Computed values

the 180° domain wall on (11-20) in wurtzite BN, the armchair inversion boundary / r2SCAN+rVV10 / ⟨d(B)⟩ in the domain interior: 1.563 Å / average bond length of B at the domain wall: 1.555 Å / d_mean(B) at the domain-wall-motion transition state: 1.551 Å